First-principles data

VCu6O8Br in Fm-3m by DFT (r2SCAN) → formation enthalpy -1.07 eV per atom
L12 Zn3Ti in Pm-3m by DFT-PBE → formation enthalpy -0.20 eV per atom
WMnO4 in F-43m by hybrid DFT (HSE06) → formation enthalpy -2.14 eV per atom; vs observed: WMnO4 (monoclinic, P2/c): formation enthalpy = -1305 kJ/mol, or -2.254 eV/atom (298 K)
Tl2ScInSe4 in I-42m by r2SCAN+rVV10 → formation enthalpy -0.97 eV per atom
RuTaP in Pnma by DFT (r2SCAN) → formation enthalpy -0.85 eV per atom
PdFe3N in Pm-3m by r2SCAN+rVV10 → formation enthalpy -0.17 eV per atom
Fe2Pd3Pt3 in Pmmm by DFT-PBE → formation enthalpy -0.16 eV per atom
hexagonal GaInO3 in P63/mmc by DFT (r2SCAN) → formation enthalpy -1.97 eV per atom
TiCuY2O6 in P21/c by r2SCAN+U → formation enthalpy -3.16 eV per atom
Na2CO3 in P63/mmc by DFT (r2SCAN) → formation enthalpy -1.85 eV per atom; vs observed: Na2CO3 (α): formation enthalpy = -1130.7 kJ/mol (298 K)
Ba2Ge2VO7Cl in P4bm by r2SCAN+U → formation enthalpy -2.52 eV per atom
Ir3Fe in P63/mmc by DFT (r2SCAN) → formation enthalpy -0.07 eV per atom
Nb5K3O10 in Amm2 by DFT-PBEsol → formation enthalpy -2.45 eV per atom
YNaSF2 in P4mm by DFT (r2SCAN) → formation enthalpy -3.18 eV per atom
monoclinic Nb2SrO6 by DFT (r2SCAN) → formation enthalpy -3.13 eV per atom
GaOs2Ta2 in R-3m by DFT (r2SCAN) → formation enthalpy -0.33 eV per atom
RuPaSb in Pnma by DFT (r2SCAN) → formation enthalpy -0.74 eV per atom
SrLa2Pt3Bi4 in I-42d by DFT (r2SCAN) → formation enthalpy -0.92 eV per atom
TaTi4Si3 in I4/mcm by DFT-PBE → formation enthalpy -0.70 eV per atom
Cs2Pd3Tl5 in R-3m by DFT (r2SCAN) → formation enthalpy -0.25 eV per atom
CoF3 in I4/m by r2SCAN+U → formation enthalpy -2.12 eV per atom; vs observed: CoF3 (R-3c): formation enthalpy = -187 kcal/mol (single crystal, 298 K)
RuMnLaO6 in P312 by r2SCAN+U → formation enthalpy -2.23 eV per atom
ZrSr2Cl8 in P-1 by DFT (r2SCAN) → formation enthalpy -2.48 eV per atom
Na3Ca2Ru2Si2 in I4/mmm by DFT (r2SCAN) → formation enthalpy -0.46 eV per atom